DFT results

We ran rev-vdW-DF2 on Nb_5 on clean monoclinic HfO2(-111) (best structure from the search, no reaction with the substrate) (remark: the same calculation in r2SCAN+rVV10 missed its lab check; rests on an intact structure that is metastable against reacting with the surface) and found that its binding energy per atom relative to isolated adatoms (positive = bound) is 2.49 eV and its energy required to detach a single atom from the cluster onto the bare surface as an isolated adatom is 3.12 eV.
We ran DFT (PBEsol) on Zn_3 adsorbed on the (2×1) O/W(110) surface with 0.50 ML O in triply coordinated sites (best structure from the search, no reaction with the substrate) (remark: the same calculation in r2SCAN+rVV10 missed its lab check) and found that its binding energy per atom relative to isolated adatoms (positive = bound) is 0.23 eV, its energy required to detach a single atom from the cluster onto the bare surface as an isolated adatom is 0.36 eV, its E_f/atom, referenced to the bulk metal is 0.28 eV and its mean adsorption energy per atom relative to free atoms (positive = exothermic) is 1.30 eV.
We ran rev-vdW-DF2 on Rh_5 on clean monoclinic WO3(001) (best structure from the search, no reaction with the substrate) (remark: the same calculation in r2SCAN+rVV10 missed its lab check) and found that its binding energy per atom relative to isolated adatoms (positive = bound) is 0.88 eV, its energy required to detach a single atom from the cluster onto the bare surface as an isolated adatom is 1.96 eV, its E_f/atom, referenced to the bulk metal is 1.85 eV, its mean adsorption energy per atom relative to free atoms (positive = exothermic) is 4.26 eV and its fragmentation energy into adsorbed clusters of 3 and 2 atoms is 3.11 eV.
When the Sb_5 cluster on a 1T-SnS2 monolayer (best structure from the search, no reaction with the substrate) is calculated with r2SCAN+rVV10 (remark: this method missed its lab check), the binding energy per atom relative to isolated adatoms (positive = bound) is 1.55 eV, the energy required to detach a single atom from the cluster onto the bare surface as an isolated adatom is 1.36 eV, the mean adsorption energy per atom relative to free atoms (positive = exothermic) is 2.34 eV and the fragmentation energy into adsorbed clusters of 3 and 2 atoms is 2.40 eV.
When Mo_2 on clean monoclinic ZrO2(-111) (best structure from the search, no reaction with the substrate) is calculated with rev-vdW-DF2 (remark: the same calculation in r2SCAN+rVV10 missed its lab check; rests on an intact structure that is metastable against reacting with the surface), the binding energy per atom relative to isolated adatoms (positive = bound) is 1.69 eV and the energy required to detach a single atom from the cluster onto the bare surface as an isolated adatom is 3.38 eV.
We ran r2SCAN+rVV10 on Ti_5/W2N(001), tetragonal β-Mo2N prototype, unterminated (best structure from the search, no reaction with the substrate) (remark: this method missed its lab check; the intact adatom is only metastable; a larger cell may hold a lower, longer shape; rests on an intact structure that is metastable against reacting with the surface; the slab's magnetism may be an artefact; the surface is metastable, as it has a lower form) and found that its binding energy per atom relative to isolated adatoms (positive = bound) is 0.42 eV and its energy required to detach a single atom from the cluster onto the bare surface as an isolated adatom is 0.38 eV.
We ran DFT (PBEsol) on Mg_2 cluster on the clean InP(110) surface (best structure from the search, no reaction with the substrate) (remark: the same calculation in r2SCAN+rVV10 missed its lab check; the intact adatom is only metastable; the flat form isn't level) and found that its binding energy per atom relative to isolated adatoms (positive = bound) is -0.23 eV and its energy required to detach a single atom from the cluster onto the bare surface as an isolated adatom is -0.45 eV.
We ran RPBE on Fe_2 adsorbed on the (2×1) O/Mo(110) surface with 0.50 ML O in triply coordinated sites (minimum-energy geometry found, adsorbate–surface reaction allowed) (remark: the same calculation in r2SCAN+rVV10 missed its lab check; it reacts with the surface, and a lower structure may well be missing) and found that its binding energy per atom relative to isolated adatoms (positive = bound) is 0.41 eV, its E_f/atom, referenced to the bulk metal is 1.08 eV and its mean adsorption energy per atom relative to free atoms (positive = exothermic) is 3.19 eV.